According to r²SCAN+rVV10, a freestanding Hf0.5Zr0.5O2 membrane with (100) faces and 6 cation layers, derived from the polar oIII polymorph (Pca2_1) (polarization along the c axis, alternating Hf/Zr layers, coverage of 3 H2O per 26 Å² on each surface) (remark: not checked against measurements; some molecules are loosely bound and turn easily; sensitive to the arrangement of H; the k-mesh can miss a band edge) has a surface ionization energy at the positive end of the polarization of 5.36 eV, an ionisation potential at the negatively polarised face of 6.66 eV, an EA (positive polar face) of 0.74 eV, a P− surface electron affinity of 2.04 eV and a calculated Eg (counting any surface states) of 4.6 eV. According to one-shot HSE06 on r²SCAN+rVV10 orbitals and geometries, a free-standing (001) film of 2 cation layers cut from antipolar orthorhombic (Pbca) HfO2 (indexed on a 10.0 × 5.2 × 5.0 Å cell, bare) (remark: not checked against measurements; the film left that phase as it relaxed, and what it became depends on the search; the k-mesh can miss a band edge) has an average ionization potential of the two surfaces of 8.38 eV, a depth of the conduction band minimum below the vacuum level, averaged over both faces of 2.34 eV and a calculated Eg (counting any surface states) of 6.0 eV. At the r²SCAN+rVV10 level, a t-ZrO2 (101) slab in vacuum (P42/nmc, 5 cation layers) (top and bottom surfaces each with 1 HF added per 45 Å², Miller indices of the 3.6 × 3.6 × 5.2 Å cell) (remark: the same calculation in HSE06 missed its lab check; sensitive to the arrangement of H; the k-mesh can miss a band edge) shows an ionisation energy from the bulk band edge (mean of both faces) of 7.83 eV. According to r²SCAN+rVV10, a freestanding (001)-oriented film of TiO2 in the α-PbO2 structure (Pbcn, 6 cation layers thick) (Miller indices referred to a 4.5 × 5.5 × 4.9 Å cell, clean surface) (remark: not checked against measurements; the k-mesh can miss a band edge) has an average ionization potential of the two surfaces of 7.28 eV, a depth of the conduction band minimum below the vacuum level, averaged over both faces of 4.36 eV and a calculated Eg (counting any surface states) of 2.9 eV.